DFT results

According to r2SCAN, interstitial hydrogen in amorphous indium zinc oxide (In:Zn = 5:1) (charge -1, with H bonded to In at 1.85 Å, In at 1.88 Å, and 2.62 Å from the nearest O) (remark: a learned potential made the glass; this method's wavenumbers just missed their lab check) has a highest harmonic vibrational frequency of H of 1683 cm^-1 and a Bader charge on H of -0.46 e.

According to r2SCAN, an O vacancy holding one H in amorphous In-Ga-Zn oxide (In:Ga:Zn = 1:4:1) (charge -1, with H bonded to Zn at 1.83 Å, In at 2.00 Å, Zn at 2.21 Å, and 2.62 Å from the nearest O) (remark: a learned potential made the glass; this method's wavenumbers just missed their lab check) has a highest harmonic vibrational frequency of H of 1187 cm^-1 and a Bader charge on H of -0.51 e.

At the r2SCAN level, H at an interstitial site in amorphous In-Ga-Zn oxide (In:Ga:Zn = 10:1:1 at. ratio) (charge -1, with H bonded to In at 1.76 Å, and 2.79 Å from the nearest O) (remark: a learned potential made the glass; this method's wavenumbers just missed their lab check) shows a highest harmonic vibrational frequency of H of 1605 cm^-1 and a Bader charge on H of -0.39 e.

According to r2SCAN, a substitutional H on an O site in amorphous indium gallium oxide (In/Ga = 3/1) (charge -1, with H bonded to In at 1.97 Å, In at 2.01 Å, In at 2.40 Å, and 2.60 Å from the nearest O) (remark: a learned potential made the glass; this method's wavenumbers just missed their lab check) has a highest harmonic vibrational frequency of H of 1191 cm^-1 and a Bader charge on H of -0.52 e.

At the r2SCAN level, interstitial H in amorphous Ga-Zn oxide (Ga:Zn = 1:5) (charge -1, with H bonded to Zn at 1.67 Å, Zn at 1.74 Å, Zn at 2.22 Å, and 2.41 Å from the nearest O) (remark: a learned potential made the glass; this method's wavenumbers just missed their lab check) shows a highest harmonic vibrational frequency of H of 1468 cm^-1 and a Bader charge on H of -0.44 e.

At the r2SCAN level, an O vacancy holding one H in amorphous Ga2O3 (charge -1, with H bonded to Ga at 1.67 Å, Ga at 1.89 Å, and 2.44 Å from the nearest O) (remark: a learned potential made the glass; this method's wavenumbers just missed their lab check) shows a highest harmonic vibrational frequency of H of 1513 cm^-1 and a Bader charge on H of -0.49 e.

According to r2SCAN, a substitutional H on an O site in amorphous indium gallium oxide (In/Ga = 2/1) (charge -1, with H bonded to Ga at 1.80 Å, In at 1.97 Å, In at 2.41 Å, and 2.43 Å from the nearest O) (remark: a learned potential made the glass; this method's wavenumbers just missed their lab check) has a highest harmonic vibrational frequency of H of 1165 cm^-1 and a Bader charge on H of -0.51 e.

At the r2SCAN level, interstitial H in amorphous In-Ga oxide (In:Ga = 1:2) (charge -1, with H bonded to In at 1.81 Å, Ga at 1.90 Å, and 2.46 Å from the nearest O) (remark: a learned potential made the glass; this method's wavenumbers just missed their lab check) shows a highest harmonic vibrational frequency of H of 1582 cm^-1 and a Bader charge on H of -0.48 e.

At the r2SCAN level, V_O filled by one H in amorphous InGaZnO$_4$ (cooling rate = 3 K/ps) (charge +1, with H bonded to Ga at 1.61 Å, In at 1.99 Å, and 2.52 Å from the nearest O) (remark: a learned potential made the glass; this method's wavenumbers just missed their lab check) shows a highest harmonic vibrational frequency of H of 1805 cm^-1 and a Bader charge on H of -0.47 e.

At the r2SCAN level, an O vacancy holding one H in amorphous In-Ga-Sn-Zn oxide (In:Ga:Sn:Zn = 2:1:1:2) (charge -1, with H bonded to Ga at 1.60 Å, and 2.57 Å from the nearest O) (remark: a learned potential made the glass; this method's wavenumbers just missed their lab check) shows a highest harmonic vibrational frequency of H of 1769 cm^-1 and a Bader charge on H of -0.46 e.

According to r2SCAN, V_O containing one H in amorphous In_1Sn_1Zn_1O_x (charge +1, with H bonded to Sn at 1.76 Å, and 2.82 Å from the nearest O) (remark: a learned potential made the glass; this method's wavenumbers just missed their lab check) has a highest harmonic vibrational frequency of H of 1666 cm^-1 and a Bader charge on H of -0.40 e.

According to r2SCAN, V_O containing one H in amorphous In_2Ga_3Zn_1O_x (charge +1, with H bonded to Ga at 1.68 Å, In at 2.00 Å, and 2.42 Å from the nearest O) (remark: a learned potential made the glass; this method's wavenumbers just missed their lab check) has a highest harmonic vibrational frequency of H of 1484 cm^-1 and a Bader charge on H of -0.48 e.

At the r2SCAN level, a substitutional H on an O site in amorphous indium gallium oxide (In/Ga = 1/1) (charge +1, with H bonded to Ga at 1.69 Å, In at 2.05 Å, and 2.56 Å from the nearest O) (remark: a learned potential made the glass; this method's wavenumbers just missed their lab check) shows a highest harmonic vibrational frequency of H of 1393 cm^-1 and a Bader charge on H of -0.47 e.

At the r2SCAN level, V_O containing one H in amorphous In_3Ga_1Zn_2O_x (charge +1, with H bonded to Zn at 1.71 Å, In at 2.07 Å, and 2.64 Å from the nearest O) (remark: a learned potential made the glass; this method's wavenumbers just missed their lab check) shows a highest harmonic vibrational frequency of H of 1286 cm^-1 and a Bader charge on H of -0.48 e.

At the r2SCAN level, interstitial hydrogen in amorphous indium zinc oxide (In:Zn = 2:1) (charge -1, with H bonded to Zn at 1.97 Å, In at 1.98 Å, Zn at 2.03 Å, and 2.47 Å from the nearest O) (remark: a learned potential made the glass; this method's wavenumbers just missed their lab check) shows a highest harmonic vibrational frequency of H of 1154 cm^-1 and a Bader charge on H of -0.49 e.

According to r2SCAN, H at an interstitial site in amorphous In-Ga-Zn oxide (In:Ga:Zn = 3:2:1 at. ratio) (charge -1, with H bonded to Ga at 1.59 Å, In at 2.27 Å, and 2.34 Å from the nearest O) (remark: a learned potential made the glass; this method's wavenumbers just missed their lab check) has a highest harmonic vibrational frequency of H of 1802 cm^-1 and a Bader charge on H of -0.45 e.

At the r2SCAN level, interstitial H in amorphous In2O3 (charge -1, with H bonded to In at 1.89 Å, In at 1.90 Å, and 2.42 Å from the nearest O) (remark: a learned potential made the glass; this method's wavenumbers just missed their lab check) shows a highest harmonic vibrational frequency of H of 1421 cm^-1 and a Bader charge on H of -0.44 e.

According to r2SCAN, V_O containing one H in amorphous In_5Ga_1Zn_3O_x (charge +1, with H bonded to Ga at 1.70 Å, In at 2.39 Å, and 2.66 Å from the nearest O) (remark: a learned potential made the glass; this method's wavenumbers just missed their lab check) has a highest harmonic vibrational frequency of H of 1377 cm^-1 and a Bader charge on H of -0.50 e.

At the r2SCAN level, V_O containing one H in amorphous In_1Ga_3Zn_2O_x (charge +1, with H bonded to Ga at 1.61 Å, Zn at 1.84 Å, and 2.51 Å from the nearest O) (remark: a learned potential made the glass; this method's wavenumbers just missed their lab check) shows a highest harmonic vibrational frequency of H of 1697 cm^-1 and a Bader charge on H of -0.45 e.

At the r2SCAN level, H at an interstitial site in amorphous In-Ga-Zn oxide (In:Ga:Zn = 2:1:3 at. ratio) (charge -1, with H bonded to Zn at 1.66 Å, Zn at 1.78 Å, Zn at 1.86 Å, and 2.61 Å from the nearest O) (remark: a learned potential made the glass; this method's wavenumbers just missed their lab check) shows a highest harmonic vibrational frequency of H of 1515 cm^-1 and a Bader charge on H of -0.44 e.

At the r2SCAN level, a substitutional H on an O site in amorphous indium zinc oxide (In/Zn = 1/1) (charge +1, with H bonded to Zn at 1.71 Å, In at 1.99 Å, In at 2.13 Å, and 2.74 Å from the nearest O) (remark: a learned potential made the glass; this method's wavenumbers just missed their lab check) shows a highest harmonic vibrational frequency of H of 1348 cm^-1 and a Bader charge on H of -0.48 e.

According to r2SCAN, a substitutional H on an O site in amorphous indium zinc oxide (In/Zn = 1/2) (charge -1, with H bonded to Zn at 1.63 Å, In at 1.84 Å, and 2.54 Å from the nearest O) (remark: a learned potential made the glass; this method's wavenumbers just missed their lab check) has a highest harmonic vibrational frequency of H of 1693 cm^-1 and a Bader charge on H of -0.43 e.

At the r2SCAN level, interstitial hydrogen in amorphous gallium zinc oxide (Ga:Zn = 1:1) (charge -1, with H bonded to Zn at 1.66 Å, Ga at 1.76 Å, and 2.41 Å from the nearest O) (remark: a learned potential made the glass; this method's wavenumbers just missed their lab check) shows a highest harmonic vibrational frequency of H of 1500 cm^-1 and a Bader charge on H of -0.47 e.

At the r2SCAN level, interstitial H in amorphous In-W oxide (In:W = 14:1) (charge -1, with H bonded to In at 1.90 Å, In at 1.98 Å, and 2.56 Å from the nearest O) (remark: a learned potential made the glass; this method's wavenumbers just missed their lab check) shows a highest harmonic vibrational frequency of H of 1224 cm^-1 and a Bader charge on H of -0.42 e.